Simulation summary

With HSE, we obtain for a regular As-As bond with added 2 F near the interface of Al2O3 on As-terminated In0.5Ga0.5As(001) (1.2 Å into the In0.5Ga0.5As from interface 1, the upper As-terminated (001) face of In0.5Ga0.5As against Al2O3) (remark: one site in one model; a metastable level; the passivant doesn't stay bonded at the defect; the defect moves or rebonds away from this site; includes a wider rearrangement of the stack; this method missed its lab check) a Fermi level position above the In0.5Ga0.5As VBM where the stable charge state changes between -1 and -2 of 0.37 eV.